Calculated properties

| Crystal | Symmetry | System | Functional | Remark | Result |
|---|---|---|---|---|---|
| MgCrO4 | C2/m, No. 12 | - | LDA | - | calculated max. energy gap near E_F 2.386 eV; calculated gap between the highest occupied and lowest unoccupied levels 2.386 eV |
| CuBC4N4 | P-43m, No. 215 | mercury at the copper position, site fraction 1/4 | DD-r²SCANH | doubtful | calculated max. energy gap near E_F 3.146 eV |
| Li6UO6 | R-3m | - | PBEsol0 | - | calculated max. energy gap near E_F 4.982 eV; calculated gap between the highest occupied and lowest unoccupied levels 4.982 eV |
| CrAsSe | Pca2_1, No. 29 | - | TASK | - | calculated max. energy gap near E_F 0.666 eV; calculated gap between the highest occupied and lowest unoccupied levels 0.666 eV |
| RbK2Ag3Sb2 | R-3m, No. 166 | - | r²SCAN | - | calculated max. energy gap near E_F 1.452 eV; calculated gap between the highest occupied and lowest unoccupied levels 1.452 eV |
| KLi6BiO6 | R-3m, No. 166 | silicon at the bismuth position, site fraction 1/4 | HSE06 | - | calculated max. energy gap near E_F 2.817 eV; calculated gap between the highest occupied and lowest unoccupied levels 0.825 eV; net μ_spin per cell 1 Bohr magnetons; largest local magnetic moment (spin contribution) 0.144 Bohr magnetons |
| Ge6SSe4Te | P3m1, No. 156 | neutral antisite sulfur on the selenium sublattice (site 1 of 4), supercell of 36 atoms | r²SCANh | - | calculated max. energy gap near E_F 0.603 eV; calculated gap between the highest occupied and lowest unoccupied levels 0.603 eV |
| Si2CN4 | Pc, No. 7 | - | WC | - | calculated max. energy gap near E_F 4.367 eV; calculated gap between the highest occupied and lowest unoccupied levels 4.367 eV |
| zircon GdVO4 | - | platinum at the vanadium position, site fraction 1/6 | HSE06 | doubtful | calculated max. energy gap near E_F 2.027 eV |
| Zr3GeO8 | I-42m, No. 121 | cobalt at the germanium position, site fraction 1/4 | r²SCANh | - | calculated max. energy gap near E_F 2.034 eV; calculated gap between the highest occupied and lowest unoccupied levels 2.034 eV; net μ_spin per cell 5 Bohr magnetons; largest local magnetic moment (spin contribution) 3.245 Bohr magnetons |
| Ca7Mg2N6 | C2/m, No. 12 | sulfur at the nitrogen position (5-fold site), site fraction 1/12 | HSE06 | - | calculated max. energy gap near E_F 1.147 eV; calculated gap between the highest occupied and lowest unoccupied levels 0.567 eV; net μ_spin per cell 1 Bohr magnetons; largest local magnetic moment (spin contribution) 0.046 Bohr magnetons |
| Cu2InAlSSe3 | P1, No. 1 | phosphorus at the sulfur position, site fraction 1/4 | LDA | - | calculated max. energy gap near E_F 0.278 eV; calculated gap between the highest occupied and lowest unoccupied levels 0.000 eV |